Q: What does HSE06+BSE give for ordered Ge0.25Si0.75O2 [C2/m]?
A: The real part of the complex refractive index at 589 nm with excitonic effects is 1.832.

Task: estimate the HSE06 result for ZrV2C2 [Immm].
Answer: atomic volume 12.1 Å³/atom

Task: estimate the LDA result for CeFeGe3 [I4mm] (uniaxially strained by +1% along [001]).
Answer: strain energy 0.522 meV per atom and axial stress under uniaxial loading (tensile positive) 1.449 GPa

Q: What does r2SCAN give for NiB [Cmcm] (-3% uniaxial strain along [010])?
A: The computed band-gap energy is 0.00 eV.
Experiment gives unstrained NiB (Cmcm) a band gap of 0 eV (metallic, no gap).

Q: What does HSE12 give for SrMgAl3 [I-4m2]?
A: The frequency of the lowest Γ-point optical mode (negative values denote imaginary frequencies) is 121.0 cm^-1.

Q: What does HSEsol give for Au2SbAsS4 [P1] (-3% biaxial strain in the (010) plane)?
A: The computed minimum direct band gap is 2.173 eV.

Task: estimate the WC result for LiMgP [P6_3mc].
Answer: atomic volume 17.9 Å³/atom

Q: What does PET-MAD-S 1.6 (machine-learned potential) give for BaCa2PBi [P4mm]?
A: The frequency of the lowest Γ-point optical mode (negative values denote imaginary frequencies) is 54.66 cm^-1.

Q: What does DD-PBE0 give for Cs2SrMg2S4 [C2/m]?
A: The computed band-gap energy is 4.61 eV.

Q: What does vdW-DF2 give for Mg2Au3Zn3 [Amm2] (in the unit cell of Mg2Ir3Zn3) (remark: doubtful: this method may have relaxed the cell to another structure than the given one)?
A: The density of states within about 0.2 eV of the Fermi energy is 0.281 states/eV per atom.

Q: What does r2SCAN give for Ca2CuN2 [I4/mmm]?
A: The computed band-gap energy is 0.00 eV.

Q: What does LDA give for BSe [R-3m] (+1% isotropic strain within the (0001) plane)?
A: The strain energy is 2.580 meV per atom and the average in-plane normal stress (+ tensile, − compressive) is 2.743 GPa.